Calculated properties

When NiIrB in Fdd2, #43 is calculated with r2SCAN, the electric field gradient (EFG) V_zz at iridium nuclei is -21.9 ×10²¹ V/m² and the quadrupole asymmetry parameter for iridium is 0.56.
We ran r²SCAN+rVV10 on Hg₂ZnBr₆ in C2/c, #15 and found that its electric field gradient (EFG) V_zz at mercury nuclei is -30.0 ×10²¹ V/m², its quadrupole asymmetry parameter for mercury is 0.39, its magnitude of C_Q(Hg) is 281 MHz and its highest Hg NQR frequency is 144 MHz.
When Ca4IrAg in C2/c is calculated with r2SCAN, the electric field gradient (EFG) V_zz at iridium nuclei is -30.6 ×10²¹ V/m², the quadrupole asymmetry parameter for iridium is 0.11, the magnitude of C_Q(Ir) is 603 MHz and the highest Ir NQR frequency is 302 MHz.
We ran r2SCAN on Ir₂Cu₃ in R-3m, #166 and found that its electric field gradient (EFG) V_zz at iridium nuclei is 9.33 ×10²¹ V/m², its quadrupole asymmetry parameter for iridium is 0.00, its magnitude of C_Q(Ir) is 184 MHz and its highest Ir NQR frequency is 92.0 MHz.
When Ti3Pt2Zn2 in Cmmm is calculated with r2SCAN, the electric field gradient (EFG) V_zz at platinum nuclei is -9.48 ×10²¹ V/m² and the quadrupole asymmetry parameter for platinum is 0.72.
We ran r2SCAN on Zr₅Ir₂Bi₂ in Cmce, #64 and found that its electric field gradient (EFG) V_zz at iridium nuclei is -14.3 ×10²¹ V/m², its quadrupole asymmetry parameter for iridium is 0.70, its magnitude of C_Q(Ir) is 282 MHz and its highest Ir NQR frequency is 152 MHz.
When NiCu2Au in I-4m2 is calculated with r2SCAN, the electric field gradient (EFG) V_zz at gold nuclei is -4.08 ×10²¹ V/m² and the quadrupole asymmetry parameter for gold is 0.00.
We ran r²SCAN+rVV10 on HgIn₂Se₃S in P1, #1 and found that its electric field gradient (EFG) V_zz at mercury nuclei is 2.30 ×10²¹ V/m², its quadrupole asymmetry parameter for mercury is 0.36, its magnitude of C_Q(Hg) is 21.6 MHz and its highest Hg NQR frequency is 11.0 MHz.
When HgAsP in Cm, #8 is calculated with r²SCAN+rVV10, the electric field gradient (EFG) V_zz at mercury nuclei is -67.5 ×10²¹ V/m², the quadrupole asymmetry parameter for mercury is 0.16, the magnitude of C_Q(Hg) is 631 MHz and the highest Hg NQR frequency is 317 MHz.
When Ag₃Hf₂F₁₄ in P-1, #2 is calculated with r2SCAN, the electric field gradient (EFG) V_zz at hafnium nuclei is -10.7 ×10²¹ V/m², the quadrupole asymmetry parameter for hafnium is 0.83, the magnitude of C_Q(Hf) is 870 MHz and the highest Hf NQR frequency is 173 MHz.
We ran r2SCAN on Ti₅Ru₄Au in P4/mmm, #123 and found that its electric field gradient (EFG) V_zz at gold nuclei is -3.72 ×10²¹ V/m², its quadrupole asymmetry parameter for gold is 0.00, its magnitude of C_Q(Au) is 49.1 MHz and its highest Au NQR frequency is 24.6 MHz.
We ran r2SCAN on PtIn₅ in I4/mcm, #140 and found that its electric field gradient (EFG) V_zz at platinum nuclei is 3.52 ×10²¹ V/m² and its quadrupole asymmetry parameter for platinum is 0.00.